Simulation summary

Compound & Case & Theory & Remark & Result \\
\hline
C at the coincidence interface of Rh(111) with Ti-terminated TiN(111) & one solute atom per 1.00 nm², matched at 16:13 surface cells, rotated by 13.9°, TiN strained by -0.4% and -0.4% & PBEsol & the same calculation in r2SCAN missed its lab check; an idealized interface, with no sites tried inside the TiN; the conductor would break within itself first & solute-induced change in the work of separation per solute atom in the Rice-Wang model, solute on the Rh side after fracture (negative = embrittling) 0.10 eV \\
wurtzite GaN with 41.7% Sc on the cation sublattice & (0001) film biaxially strained by 0%, one Ga₂₈Sc₂₀N₄₈ SQS, P reversal in 48 f.u., lowest path found, path unconstrained & HSE06 on r2SCAN+rVV10 geometries & - & calculated band gap (at the transition state) 3.5 eV \\